DFT results

PtPdCs<sub>4</sub>H<sub>4</sub> [Cmmm, No. 65] | mBEEF | computed energy gap: 1.5 eV
Ca5SeS3Te [Cm] | hybrid DFT (HSE06) | computed energy gap: 2.9 eV
Cd2Zn3S2Se3 [Imm2], -0.75% uniaxial strain along [010] | DFT (r2SCAN) | computed energy gap: 1.5 eV
PtTiSi [P-62m, No. 189] | HISS | computed energy gap: 0.0 eV
ordered InP<sub>0.5</sub>As<sub>0.25</sub>Sb<sub>0.25</sub> [P3m1, No. 156], at 4 GPa | HSE12s | computed energy gap: 0.2 eV
CuNaC<sub>2</sub> [P4/mmm, No. 123], +1% biaxial strain in the (110) plane | r2SCANh | computed energy gap: 1.8 eV
Be<sub>2</sub>HgMg<sub>2</sub>S<sub>5</sub> [I-4m2, No. 119], at 1.5 GPa | hybrid DFT (HSE06) | computed energy gap: 3.2 eV
Ni<sub>3</sub>IrLu<sub>2</sub> [R-3m, No. 166], on the lattice of Sc2IrNi3 | DFT (PBEsol) | computed energy gap: 0.0 eV
Pd<sub>2</sub>CaSiAs [I4mm, No. 107] | WC | computed energy gap: 0.0 eV
Pb<sub>3</sub>Ge<sub>2</sub>S<sub>2</sub>Se<sub>3</sub> [R3m, No. 160] | DFT (PBEsol) (remark: doubtful: the gap is so narrow that the bands may be crossed or inverted) | computed energy gap: 0.1 eV
ordered MgGa<sub>1.5</sub>Al<sub>0.5</sub>O<sub>4</sub> [R3m, No. 160], -2.25% biaxial strain in the (0001) plane, other dimensions held | DFT (PBEsol) | computed energy gap: 3.5 eV
Ga<sub>3</sub>BP<sub>4</sub> [P-4m2, No. 115], +2.25% biaxial strain in the (001) plane, other dimensions held | DFT (PBEsol) | computed energy gap: 0.6 eV
TlTeS [P1, No. 1], +2.25% biaxial strain in the (001) plane | DD-r2SCANH | computed energy gap: 1.7 eV
Mo<sub>3</sub>S<sub>5</sub>Te [P31m, No. 157] | hybrid DFT (HSE06) | computed energy gap: 1.1 eV
Mo<sub>7</sub>Ti [P4/mmm, No. 123], -2% biaxial strain in the (001) plane | HISS | computed energy gap: 0.0 eV
ordered HgTe<sub>0.25</sub>Se<sub>0.75</sub> [Pm, No. 6] | HSE12s+SOC | computed energy gap: 0.7 eV